Computed values

α-cristobalite SiO$_{2}$(101) surface with a single-silanol density of 4.9 nm⁻², reaction O-H* + MoCl5 → O-MoCl4* + HCl (first ligand exchange), 1.63 nm² cell; RPBE//r²SCAN+rVV10 (remark: r2SCAN+rVV10 missed its lab check on barriers); activation barrier relative to the adsorbed state 0.65 eV; energy of the transition state above the separated reactants 1.03 eV; reverse barrier height with respect to an intermediate 0.65 eV; energetic span of the reaction path, desorption included (largest rise from any state to a later one) 1.03 eV
Si(100)-(2×1), with one H on each dimer atom, etch step H2O2(g) → H2O (near the surface, with no covalent bond to it) + O (on the site's own Ge and its neighbour Si), with the surface's Ge-Si (the named bond) parted (the first reaction of H2O2 near the Ge-Si dimer bond of (*Si)2(*SiH)GeH; Ge in place of the reacting Si atom), 1.18 nm² cell; HSE06-D3(BJ)//r²SCAN+rVV10 (remark: r2SCAN+rVV10 missed its lab check on barriers; another bond may react more easily); activation barrier relative to the adsorbed state 1.08 eV; ΔE$_{TS}$ (relative to the separated reactants) 0.88 eV; backward reaction barrier 5.41 eV; maximum energy climb along the reaction path, from any state to a later one 1.08 eV